Simulation summary

| Compound | Symmetry | System | Method | Result |
|---|---|---|---|---|
| tetragonal Ag$_{2}$CdGeTe$_{4}$ | #82 | - | LAK | calculated highest occupied to lowest unoccupied eigenvalue gap 0.525 eV |
| Li2O | Fm-3m | Hg substituting for Li, 1 in 32 | DD-r2SCANH | calculated highest occupied to lowest unoccupied eigenvalue gap 3.147 eV; cell spin magnetic moment 1 Bohr magnetons; maximum local spin moment 0.166 Bohr magnetons |
| orthorhombic ordered In$_{0.4}$Ga$_{0.6}$Sb | #22 | germanium dopant on a gallium site (site 2 of 2), 1 in 9 | DFT-HSE06 | calculated highest occupied to lowest unoccupied eigenvalue gap 0.000 eV |
| triclinic ordered Ge$_{0.1875}$Si$_{0.8125}$ | #1 | neutral missing silicon atom (site 3 of 7), 32-atom cell | DFT-HSE06 | calculated highest occupied to lowest unoccupied eigenvalue gap 0.000 eV |
| rhombohedral NiCdF$_{6}$ | #148 | neutral nickel self-interstitial, 32-atom cell | DFT-HSE06 | calculated highest occupied to lowest unoccupied eigenvalue gap 0.480 eV; cell spin magnetic moment 4 Bohr magnetons; maximum local spin moment 1.752 Bohr magnetons |
| gray arsenic | #166 | substitutional silicon impurity, 1 in 54 | DFT (LDA) | calculated highest occupied to lowest unoccupied eigenvalue gap 0.000 eV |
| Bi2Ge3O9 | P63/m | Ti substituting for Bi, 1 in 4 | HISS | calculated highest occupied to lowest unoccupied eigenvalue gap 4.070 eV; cell spin magnetic moment 1 Bohr magnetons; maximum local spin moment 0.730 Bohr magnetons |
| monoclinic Hf$_{3}$ZrS$_{5}$Te$_{3}$ | #6 | - | BEEF-vdW | calculated highest occupied to lowest unoccupied eigenvalue gap 0.000 eV |